First-principles data

Formula, System, Functional, Remark, Change in conduction band offset at the top electrode relative to the stoichiometric interface [eV]
short-circuited W(110)/Pca2_1-HfO₂(001)/W(110) heterostructure, "8 cation planes thick, bcc W strained to fit the film, abrupt single-domain model, polarization counted from cubic fluorite, with 1/2 N added for each outermost cation at its top interface, polarized toward the top interface", TASK on r2SCAN+rVV10 geometries, not checked against measurements, -0.41
parallel-plate capacitor of wurtzite-type Al₀.₆₇Sc₀.₃₃N(0001) with both Mo(110) plates grounded, "8 cation planes thick, ordered alloy with zigzag chains of the rarer cation, bcc Mo strained to fit the film, abrupt single-domain model, with Al in place of all the outermost cations at its top interface, polarized away from the top interface", r2SCAN+rVV10, not checked against measurements, -0.07
Pt(111)/Pca2_1-Hf₀.₅Zr₀.₅O₂(111)/Pt(111) junction in short circuit, "6 cation planes thick, ordered alloy, fcc Pt strained to fit the film, abrupt single-domain model, polarization counted from cubic fluorite, with Nb in place of all the outermost cations and 1/2 O added for each outermost cation at its top interface, polarized away from the top interface", RPBE on r2SCAN+rVV10 geometries, not checked against measurements; an electrode reconstructed; an electrode reconstructed in the reference capacitor, -0.37
wurtzite-phase Al₀.₆₇Sc₀.₃₃N (0001) layer between two grounded Ti-terminated TiN (111) contacts, "8 cation planes thick, ordered alloy with zigzag chains of the rarer cation, rock-salt TiN strained to fit the film, abrupt single-domain model, with Al in place of all the outermost cations at its top interface, polarized away from the top interface", r2SCAN+rVV10, not checked against measurements; the electrode is strained by up to 5.6%, -0.03
Ir(111)/Pca2_1-Hf₀.₅Zr₀.₅O₂(111)/Ir(111) junction in short circuit, "6 cation planes thick, ordered alloy, fcc Ir strained to fit the film, abrupt single-domain model, polarization counted from cubic fluorite, with 1/2 O removed and 1/2 N added for each outermost cation at its top interface, polarized toward the top interface", TASK on r2SCAN+rVV10 geometries, not checked against measurements, -0.60
a shorted capacitor of polar (Pca21) HfO2 (001) between Ti-ended TiN(111) electrodes, "8 cation planes thick, rock-salt TiN strained to fit the film, abrupt single-domain model, polarization counted from cubic fluorite, with 1/2 F added for each outermost cation at its top interface, polarized toward the top interface", r2SCAN+rVV10, not checked against measurements, -0.49
short-circuited W(110)/Pca2_1-Hf₀.₅Zr₀.₅O₂(001)/W(110) heterostructure, "8 cation planes thick, ordered alloy, bcc W strained to fit the film, abrupt single-domain model, polarization counted from cubic fluorite, with Mo in place of all the outermost cations and 1 O added for each outermost cation at its top interface, polarized away from the top interface", r2SCAN+rVV10, not checked against measurements; sensitive to spin, 0.65
short-circuited Mo(110)/Pca2_1-Hf₀.₅Zr₀.₅O₂(001)/Mo(110) heterostructure, "8 cation planes thick, ordered alloy, bcc Mo strained to fit the film, abrupt single-domain model, polarization counted from cubic fluorite, with Sc in place of all the outermost cations and 1/2 O removed for each outermost cation at its top interface, polarized away from the top interface", PBEsol on r2SCAN+rVV10 geometries, not checked against measurements, 0.92
zero-bias junction of FE Hf₀.₅Zr₀.₅O₂(001) (Pca2_1) with O-terminated RuO₂(100) on both sides, "8 cation planes thick, ordered alloy, rutile RuO2 strained to fit the film, abrupt single-domain model, polarization counted from cubic fluorite, with 1 O removed for each outermost cation at its top interface, polarized away from the top interface", PBEsol on r2SCAN+rVV10 geometries, not checked against measurements; an electrode reconstructed; sensitive to spin; sensitive to spin in the reference capacitor; the reference film became distorted at an interface, -1.32
short-circuited Ru(0001)/Pca2_1-HfO₂(111)/Ru(0001) heterostructure, "6 cation planes thick, hcp Ru strained to fit the film, abrupt single-domain model, polarization counted from cubic fluorite, with 1/2 F added for each outermost cation at its top interface, polarized toward the top interface", PBEsol on r2SCAN+rVV10 geometries, not checked against measurements, -0.04
zero-bias junction of FE Hf₀.₅Zr₀.₅O₂(001) (Pca2_1) with Ti-terminated TiN(111) on both sides, "8 cation planes thick, ordered alloy, rock-salt TiN strained to fit the film, single domain, polarization counted from cubic fluorite, with Ge in place of all the outermost cations at its top interface, polarized away from the top interface", r2SCAN+rVV10, not checked against measurements; an interface reacted; the film became distorted at an interface; the reference film became distorted at an interface, 1.43
short-circuited Ru(0001)/Pca2_1-ZrO₂(111)/Ru(0001) heterostructure, "6 cation planes thick, hcp Ru strained to fit the film, abrupt single-domain model, polarization counted from cubic fluorite, with 1/2 N added for each outermost cation at its top interface, polarized away from the top interface", r2SCAN+rVV10, not checked against measurements, 0.28